DFT results

DFT (PBEsol) run on TaFeNi2 (P4/mmm) finished: electronic density of states near the Fermi level (within about 0.2 eV) = 0.900 states/eV per atom, mean Fermi velocity ⟨vF⟩ = 1.848 10⁵ m/s, spin polarization around the Fermi energy = -72.69 %, largest on-site spin moment = 0.847 μB
r2SCAN meta-GGA run on TiPdAu intermetallic (I4mm), uniaxial strain ∥ [110]: -3%, transverse dimensions constant finished: electronic density of states near the Fermi level (within about 0.2 eV) = 0.442 states/eV per atom, mean Fermi velocity ⟨vF⟩ = 4.225 10⁵ m/s, longitudinal stress in uniaxial tension (+) or compression (−) = -10.66 GPa
DFT-LDA run on Ru2YBP (Cmcm) finished: electronic density of states near the Fermi level (within about 0.2 eV) = 0.471 states/eV per atom
r2SCAN meta-GGA run on Pb4SO3 (P-43m) finished: electronic density of states near the Fermi level (within about 0.2 eV) = 0.155 states/eV per atom
r2SCAN meta-GGA run on CrFe5In2 intermetallic (I4/mmm) (remark: doubtful) finished: electronic density of states near the Fermi level (within about 0.2 eV) = 0.657 states/eV per atom, spin polarization around the Fermi energy = -39.82 %, elastic stiffness constant C11 = 105.4 GPa, elastic stiffness constant C12 = -91.73 GPa, elastic stiffness constant C13 = -30.73 GPa, elastic stiffness constant C33 = 62.60 GPa
HSE06 hybrid DFT run on ZnSnBi2 intermetallic (Pmmn), +1% strain applied along the [001] axis finished: electronic density of states near the Fermi level (within about 0.2 eV) = 0.386 states/eV per atom
DFT-LDA run on AgScInAl (Pmmm) finished: electronic density of states near the Fermi level (within about 0.2 eV) = 0.544 states/eV per atom, mean Fermi velocity ⟨vF⟩ = 6.004 10⁵ m/s
TASK run on ScCoCuSn (F-43m) finished: electronic density of states near the Fermi level (within about 0.2 eV) = 0.687 states/eV per atom, mean Fermi velocity ⟨vF⟩ = 3.570 10⁵ m/s
r2SCAN meta-GGA run on ZrCo5 intermetallic (F-43m), uniaxial strain ∥ [111]: -3.6%, transverse dimensions constant finished: electronic density of states near the Fermi level (within about 0.2 eV) = 0.948 states/eV per atom, spin polarization around the Fermi energy = -63.84 %, largest on-site spin moment = 1.853 μB, mL (most magnetic element) = 0.080 μB, E(ε) − E(0) = 15.08 meV atom⁻¹, longitudinal stress in uniaxial tension (+) or compression (−) = -10.93 GPa
HSE06 hybrid DFT run on MgZnSe2 (P4/mmm) finished: electronic density of states near the Fermi level (within about 0.2 eV) = 0.152 states/eV per atom, mean Fermi velocity ⟨vF⟩ = 2.573 10⁵ m/s
DFT-LDA run on hexagonal WC (P-6m2), uniaxial strain ∥ [11-20]: +3%, transverse dimensions constant finished: electronic density of states near the Fermi level (within about 0.2 eV) = 0.135 states/eV per atom
r2SCAN meta-GGA run on ScYAsSb (R3m) finished: electronic density of states near the Fermi level (within about 0.2 eV) = 0.132 states/eV per atom, Voigt–Reuss–Hill shear modulus = 47.41 GPa, VRH Young's modulus = 117.6 GPa, elastic stiffness constant C11 = 132.5 GPa, elastic stiffness constant C12 = 39.45 GPa, elastic stiffness constant C13 = 52.47 GPa